compound, space group, system, theory, remark, result
germanium dangling bond back-bonded to three germanium atoms near the interface of GeO2 with Ge(001), -, "0.9 Å into the Ge from interface 1, total charge -1, reaction: Ge-H + H in a bond of the channel → bare Ge + H2", r2SCAN + transition-state theory with a kT/h prefactor, one path at one site in one model; the bonds that change differ from those named; not checked against measurements, "log10(k_forward [s⁻¹]), ZPE included, at 125 °C 7.9; log10(k_forward [s⁻¹]), ZPE included, at 400 °C 10.2; log10(k_rev/s⁻¹) with zero-point energy correction at 125 °C -6.8; log10(k_rev/s⁻¹) with zero-point energy correction at 400 °C 1.5"
otherwise H-passivated Si(110) surface, -, "reaction AlCl3(g) → AlCl2* + Cl* (dissociative adsorption) at two bonded surface atoms (bare Si and bare Si), 1.25 nm² slab cell", HSE06-D3(BJ)//r2SCAN+rVV10 with a CCSD(T) cluster correction, not checked against measurements, "energy of reaction, from isolated reactants to product -2.17 eV"
polar orthorhombic (Pca21) Hf0.5Zr0.5O2 with Ti on 6.25% of the cation sites, -, "single-domain (001) epitaxial film at 0% in-plane biaxial strain, single Hf15Zr15Ti2O64 SQS, 1 ∥ long axis, 3 ∥ polarization defined relative to the fluorite phase", r2SCAN+rVV10, not checked against measurements, C44 90 GPa; C55 85 GPa; C66 129 GPa
amorphous InGaZnO4 quenched at 3 K/ps, -, "O atom (of a hydroxyl; neighbours Zn at 1.96 Å (which has 4 O), Zn at 2.01 Å (5 O); H at 0.968 Å; 0.97 Å from the defect) at an O vacancy holding two H (charge +2; as one H on metal and a hydroxyl; the missing O was bonded to 1 In, 1 Ga and 1 Zn; nearest metals In at 2.0 Å, Ga at 2.0 Å, Zn at 2.5 Å, Zn at 2.9 Å and Ga at 2.9 Å)", LAK on r2SCAN geometries, such values missed their lab check; a learned potential made the glass, nuclear quadrupole coupling constant C_Q of ¹⁷O -7.09 MHz; EFG asymmetry parameter η 0.16
"V_O + 2 F near the amorphous SiO2/amorphous InGaZnO4 interface, model 2", -, "depth in a-SiO2 = 1.8 Å, relative to interface 2", r2SCAN, one site in one model; not checked against measurements, "passivation reaction energy referenced to F2 molecules, with the Fermi level at mid-gap of amorphous InGaZnO4 (negative = exothermic) -6.08 eV; E_pass for passivation with 2 HF molecules and H2 evolution, negative if exothermic, E_F = midgap of amorphous InGaZnO4 -0.45 eV"
alpha-quartz silicon(IV) oxide, -, "carbon on the silicon site neighboring nitrogen on the oxygen site, charge -1, C1 symmetry, local vibrational mode: the 4th highest of 4, mostly of atoms other than the defect's N and C, in a phonon gap", r2SCAN, the structure may be metastable in r2SCAN, fraction of the mode's kinetic energy on one O atom 1.45 Å from the defect C atom 0.34; normalised kinetic energy distribution (KED) weight of the Si atom contributing more to the mode out of 2 nearby 0.20; fraction of the mode's kinetic energy on one O atom 1.46 Å from the defect C atom 0.18; mode kinetic energy fraction on the smaller contributor of 2 nearby Si atoms 0.14; fractional contribution of the defect's carbon atom to the kinetic energy of the mode 0.06
polar orthorhombic HfO2 (space group Pca2_1) with 3.12% of the cations replaced by Ta and 1.56% of the anions replaced by N, -, "σ = 0, single SQS configuration, Hf31TaO63N", HSE06, not checked against measurements, bulk modulus (Voigt–Reuss–Hill average) 221 GPa; modulus of rigidity (Hill average) 119 GPa
H-covered GaP(001)-2×2, -, "reaction CH3(g) + H* → CH4(g) (abstraction by a radical) at a surface P atom, one H on each dimer, 1.18 nm² cell", r2SCAN+rVV10, not checked against measurements, "adsorption energy before reaction (negative if bound) -0.12 eV; ΔE_rxn from the separated reactants to the separated products -1.27 eV; product-complex energy relative to the separated reactants (products adsorbed, not yet desorbed) -1.43 eV; energy of desorption of the gaseous product 0.16 eV"
"gallium zinc oxide (amorphous, 1 Ga per 2 Zn)", -, "O atom (neighbours Ga at 1.86 Å (which has 4 O), Ga at 1.91 Å (4 O), Zn at 2.05 Å (4 O), Zn at 2.05 Å (4 O); 3.43 Å from the defect) at an O vacancy (charge +2; the missing O was bonded to 1 Ga and 2 Zn; nearest metals Zn at 2.5 Å, Zn at 2.5 Å, Ga at 2.9 Å, Ga at 3.1 Å and Ga at 3.4 Å)", HSE06 on r2SCAN geometries, such values missed their lab check; a learned potential made the glass; includes a lasting rearrangement of the glass, nuclear quadrupole coupling constant C_Q of ¹⁷O -2.70 MHz; EFG asymmetry parameter η 0.30
Y2Ni12As7, "P-6, hexagonal", structure optimized with r2SCAN, r2SCAN with spin–orbit coupling + Boltzmann transport with a constant relaxation time, the same calculation in r2SCAN missed its lab check on Hall coefficients for a constant mean free path; so anisotropic that a polycrystal's value can lie far from the mean, "ordinary Hall coefficient for B ∥ a and ω_cτ ≪ 1 at 295 K (R_H < 0 for electrons) 3.67 ×10⁻¹⁰ m³/C; ordinary part of the weak-field Hall coefficient at 295 K for H//c (R_H < 0 if electron-like) 5.00 ×10⁻¹⁰ m³/C; ordinary R_H at 295 K (low-field limit, directional average, negative if electron-like) 4.11 ×10⁻¹⁰ m³/C"
wurtzite AlN with Mg on 25% of the cation sites and V on 12.5% of the cation sites, -, "stress-free, one quasi-random Al30Mg12V6N48 cell", r2SCAN, "the same calculation in r2SCAN+rVV10 missed its lab check; the gap is narrow, which makes responses unsure", ε_xx^∞ (x ⊥ c) 5.28; ε_zz^∞ (z ∥ c) 5.93
amorphous In-Ga-Zn-O (In:Ga:Zn = 1:2:1), -, "O atom (of a hydroxyl; neighbours Ga at 2.07 Å (which has 5 O), In at 2.23 Å (6 O), In at 2.25 Å (5 O); H at 0.978 Å; 0.98 Å from the defect) at interstitial H (charge +1; as a hydroxyl; nearest metals Ga at 2.5 Å, In at 2.7 Å, Zn at 2.7 Å, In at 2.9 Å and Ga at 2.9 Å)", LAK on r2SCAN geometries, such values missed their lab check; a learned potential made the glass, nuclear quadrupole coupling constant C_Q of ¹⁷O -6.18 MHz; EFG asymmetry parameter η 0.26
Gd-substituted wurtzite Al0.75Sc0.25N (8.33% cation-site substitution), -, "σ = 0, Al32Sc12Gd4N48 SQS (one configuration), lowest path found for P reversal of 48 f.u., no constraint on the path", r2SCAN, not checked against measurements, ΔE_sw (switching barrier) 62.9 meV per formula unit
vacuum-separated Hf0.5Zr0.5O2 (101) slab containing 8 cation planes and constructed from the non-centrosymmetric orthorhombic structure (space group Pca2_1), -, "c as the polar axis, Hf layers alternating with Zr layers, each surface carrying 5 adsorbed H2O per 37 Å²", one-shot HSE06 on r2SCAN+rVV10 orbitals and geometries, the same calculation in r2SCAN+rVV10 missed its lab check; includes the effect of the field from its faces' net charge, adsorption energy per H2O relative to the bare film (negative if favorable) -1.038 eV
4H-carborundum, -, "interstitial tungsten, 4H polytype, charge +1, spin 1/2, about C3v symmetry, nucleus: C with 4 Si at 1.88 to 1.89 Å, 5.06 Å from the atom with the most spin, mean of 3 alike", DD-PBE0 on HSE06 geometries, -, isotropic HFCC for ¹³C 7.71 MHz; ¹³C anisotropic hyperfine parameter b (A∥ = a + 2b) 0.59 MHz; Voronoi spin population of the atom 0.005 electrons
Hf in place of one Si atom 4.5 Å below the Si-terminated IrSi(011) surface, -, axes b < a < c, rev-vdW-DF2, "this method missed its lab check on pure metals; a whole plane shifted sideways, so it may depend on the slab's size", reaction energy ΔE for host + Hf(s) → Hf-substituted host + Si(s) 0.25 eV